Calculated properties

Within r2SCAN+rVV10, the reaction Mo(CO)6 → Mo(CO)5* + CO at a full inhibitor layer of pivalic acid (bound by tBuCOOH + OH* → C5H9O2* + H2O; 2.8 per nm²) on OH-terminated amorphous SiO2 (4.1 OH nm⁻²) (1.45 nm² cell) (remark: not checked against measurements; one patch of a glass that a learned potential made; the slab has a lower form) is found to have an apparent activation energy relative to the separated reactants of 1.46 eV, an activation barrier from the adsorbed state of 2.01 eV, an inhibitor-induced shift in transition-state energy (inhibited minus uninhibited surface, each at its best site) of 1.08 eV, a reaction energy to the adsorbed products, relative to the separated reactants of 1.08 eV and a reaction energy including product desorption, relative to the separated reactants of 1.30 eV.